DFT results

When a neutral S atom on C's site in H-covered diamond(110) (1.07 nm² cell) is calculated with HSE06-D3(BJ)//r²SCAN+rVV10 (remark: r2SCAN+rVV10 missed its lab check; a carrier lies partly on the slab's underside; its electronic state is in doubt; the dopant has lost some of that site's bonds; the reference's carrier lies at the surface, so it depends on that one's depth), the segregation energy from the fifth atomic layer to the second atomic layer (negative if favourable) is -2.61 eV.